Computed values

Na4Ra2SnAs4 [P63cm] / r2SCAN+rVV10 / mass that the first step takes up as O2: 0.9 %
Hf2ZrFe5 [R-3m] / r2SCAN / volume: 15.1 Å³ per atom
SbAs3Se6 [P1] / HSE06 / calculated band gap: 1.83 eV
Zr₄CdIn₂ [Cmmm] / r2SCAN / formation energy: -0.31 eV per atom
LiSClO₃ [P1] / r2SCAN / shear modulus: 4.2 GPa / Young's modulus: 10 GPa
K₆Po₂Te [I4/mmm] / r2SCAN+rVV10 / density: 3.09 g/cm³ / energy above competing phases: 4 meV/atom / cohesive energy: 2.55 eV/atom
Nb₂W₂Co₃ [P6/mmm] / r2SCAN / volume: 14.2 Å³ per atom
Ni7O8 [P4/mmm] / r2SCAN+U / formation energy: -1.10 eV per atom
Sr₂As₂O₃Se₂ [C2] / r2SCAN / formation energy: -1.79 eV per atom
ZnNiTcO₄ [Imm2] / r2SCAN+U / calculated least direct gap: 1.65 eV
nickel trifluoride (NiF₃) [R3̄] / PBE+U / volume: 11.7 Å³ per atom
TiPdBe [Pnma] / r2SCAN / bulk modulus: 158 GPa